DFT results

1. wolframite indium orthotantalate, substitutional Nb on the In site (Nb_In), on 1 of 4 sublattice sites: SCAN (remark: doubtful: it includes the strain energy of another functional's geometry) energy of substitution -0.54 eV
2. L21 AlCo2Mn, substitutional Be on the Co site (Be_Co), on 1 of 16 sublattice sites: r²SCAN energy of substitution 0.10 eV
3. MnNi3S4 (space group P-43m), Sb substituting for Mn, 1 in 4: HSE06 (remark: doubtful: it includes the strain energy of another functional's geometry) energy of substitution 3.51 eV
4. Mg2Rh (space group I4/mcm), Cd substituting for Mg, 1 in 16: PET-MAD-S 1.6 (machine-learned potential) energy of substitution 0.30 eV
5. MoNbW6 (space group No. 65), substitutional Hf on the W site (Hf_W) (site 2 of 3), on 1 of 24 sublattice sites: PET-OMat-S (machine-learned potential) energy of substitution 0.02 eV
6. AgBPt2 (space group No. 11), substitutional Pb on the Ag site (Pb_Ag), on 1 of 8 sublattice sites: r2SCAN+rVV10+SOC (remark: doubtful: it includes the strain energy of another functional's geometry) energy of substitution 0.66 eV
7. As2Cu4Sr (space group No. 136), substitutional Mg on the Cu site (Mg_Cu), on 1 of 16 sublattice sites: PET-OMat-S (machine-learned potential) energy of substitution -0.59 eV
8. ordered HfS0.8Se1.2 (space group No. 2), substitutional Te on the S site (Te_S) (site 2 of 2), on 1 of 8 sublattice sites: PET-OMat-S+D3(BJ) (machine-learned potential) energy of substitution 1.45 eV
9. Ca3InO (space group No. 221), substitutional Cd on the Ca site (Cd_Ca), on 1 of 21 sublattice sites: r²SCAN energy of substitution 1.16 eV
10. 3R-silver indium oxide, substitutional Y on the Ag site (Y_Ag), on 1 of 16 sublattice sites: HSE06 (remark: doubtful: it includes the strain energy of another functional's geometry) energy of substitution -2.91 eV
11. Cr3AgO8 (space group P-1), Mo substituting for Cr (6-fold site), 1 in 9: r2SCAN+rVV10 energy of substitution 0.98 eV
12. GaNiPu (space group No. 157), substitutional Ta on the Pu site (Ta_Pu), on 1 of 9 sublattice sites: mBEEF (remark: not the ground state; doubtful: it includes the strain energy of another functional's geometry) energy of substitution 0.89 eV
13. SrAuAs (space group P-6m2), Hg substituting for Au (site 2 of 2), 1 in 12: vdW-DF3-opt2 (remark: doubtful: it includes the strain energy of another functional's geometry) energy of substitution 0.95 eV
14. Rh3W (space group No. 194), substitutional Ru on the W site (Ru_W), on 1 of 6 sublattice sites: PBEsol energy of substitution 1.52 eV
15. Zr3TiSb2As2 (space group P3m1), Ta substituting for Zr (site 2 of 3), 1 in 12: MS-PBEl energy of substitution 1.98 eV
16. As4Ga3In4P3 (space group No. 8), substitutional Ti on the In site (Ti_In) (next to 3 As and 1 P), on 1 of 12 sublattice sites: LDA (remark: doubtful: it includes the strain energy of another functional's geometry) energy of substitution -0.05 eV
17. Cd3Hg2STe4 (space group No. 1), substitutional Zn on the Cd site (Zn_Cd) (next to 4 Te), on 1 of 9 sublattice sites: r²SCAN energy of substitution -0.02 eV
18. Ti2MoGa2 (space group P4/mbm), Ge substituting for Ga, 1 in 12: r2SCAN+rVV10 energy of substitution -0.77 eV
19. GeHfSe (space group No. 129), substitutional Br on the Se site (Br_Se), on 1 of 16 sublattice sites: LDA (remark: doubtful: it includes the strain energy of another functional's geometry) energy of substitution 0.74 eV
20. Au6Cu5 (space group No. 71), substitutional Cd on the Au site (Cd_Au) (next to 5 Au and 6 Cu), on 1 of 18 sublattice sites: PBEsol energy of substitution -0.15 eV
21. In5P3S3 (space group No. 6), substitutional Pb on the In site (Pb_In) (next to 1 P and 3 S), on 1 of 15 sublattice sites: PBEsol energy of substitution 1.36 eV
22. P2S4Zr5 (space group No. 166), substitutional C on the P site (C_P), on 1 of 6 sublattice sites: r2SCAN+D3(BJ) energy of substitution 1.16 eV
23. ferroelectric lithium metatantalate, substitutional As on the Li site (As_Li), on 1 of 8 sublattice sites: r²SCAN energy of substitution 6.56 eV
24. B1 strontium monoxide, substitutional Ag on the Sr site (Ag_Sr), on 1 of 16 sublattice sites: AM05 (remark: doubtful: it includes the strain energy of another functional's geometry) energy of substitution 6.14 eV
25. AgZn2AlO4 (space group I-42m), Pb substituting for Al, 1 in 4: r²SCAN energy of substitution 6.70 eV
26. Cu2CdSiS4 (space group Pmn21), Br substituting for S (site 2 of 3), 1 in 16: PBEsol energy of substitution 1.81 eV
27. KTlTe5 (space group Cm), Pb substituting for Tl, 1 in 4: r²SCAN energy of substitution 0.06 eV
28. wadsleyite (dimagnesium silicate) (space group No. 74), substitutional Ga on the Si site (Ga_Si), on 1 of 4 sublattice sites: MACE-MPA-0 (machine-learned potential) energy of substitution 3.55 eV
29. chalcopyrite CdGeAs2 (space group I-42d), Sr substituting for Cd, 1 in 8: optB86b-vdW (remark: doubtful: it includes the strain energy of another functional's geometry) energy of substitution -0.66 eV
30. AlAs3Ga5N3 (space group No. 156), substitutional Si on the Ga site (Si_Ga) (site 5 of 5), on 1 of 15 sublattice sites: r²SCAN energy of substitution 0.12 eV
31. Cu4Nb5Si4 (space group No. 87), substitutional Pb on the Si site (Pb_Si), on 1 of 12 sublattice sites: BEEF-vdW (remark: doubtful: it includes the strain energy of another functional's geometry) energy of substitution 3.57 eV
32. CuIn3P2S2 (space group No. 115), substitutional Bi on the S site (Bi_S), on 1 of 8 sublattice sites: r²SCAN energy of substitution 2.23 eV